Computed values

Compound, Symmetry, System, measured, Functional, Remark, Static relative permittivity
MoSeTe, P-6m2, -, -, PBE+D3(BJ), doubtful, 18.1
willemite-II silicon nitride, -, -2% (001) biaxial strain, unstrained Si3N4 (phase not stated): static permittivity = 7.6 (commercial sintered ceramic (IRBAS)), DFT-PBEsol, -, 9.6
cubic C (carbon), "Fd-3m, No. 227", +0.5% (001) biaxial strain, "unstrained C (diamond, Fd-3m): static permittivity = 5.68", DFT-PBE, -, 5.9
Al3As2Sb, Imm2, +1% biaxial strain in the (001) plane, -, DFT-PBEsol, doubtful, 12.5
rhombohedral AlGaIn2O6, "R3, No. 146", -, -, DFT-PBEsol, -, 13.2
orthorhombic SnS (tin(II) sulfide), "Pnma, No. 62", -2.4% (010) biaxial strain, "unstrained SnS (orthorhombic, distorted NaCl, Pnma): static permittivity = 32", DFT-PBEsol, doubtful, 58.1
tetragonal SnTi2PbO6, "P4mm, No. 99", -, -, DFT-PBEsol, -, 49.3
tetragonal ZnMgO2, "P-4m2, No. 115", -, -, DFT (LDA), -, 7.0